Computed values

Task: estimate the r²SCAN result for the (0 0 1) face of Sr3Au2Ge2 (C2/m) (21.7 Å slab).
Answer: E_vac − EF 2.99 eV